Calculated properties

r2SCAN run on Sc2InSe (R3m, no. 160) finished: lattice parameter a = 3.652 angstrom, unit-cell edge length c = 23.54 angstrom, mass per unit volume = 5.200 g/cm^3, mean nearest-neighbour distance = 2.776 angstrom
AM05+SOC run on TiFe4In (F-43m, no. 216) (remark: doubtful) finished: density of states N(E) averaged over approximately EF ± 0.2 eV = 0.688 states/eV per atom, max. atomic spin moment ms = 1.902 Bohr magnetons, maximum absolute m_orb over all atomic sites = 0.049 Bohr magnetons
PBEsol run on Au8In2Bi (P-1, no. 2), +1.6% biaxial strain in the (100) plane finished: volume per atom = 19.8 A^3/atom
PBEsol+DMFT run on Ni2Fe (P2/m) finished: largest long-lived d-shell local moment in the paramagnetic state = 2.207 Bohr magnetons, highest instantaneous on-site magnetic moment of the d electrons = 2.565 Bohr magnetons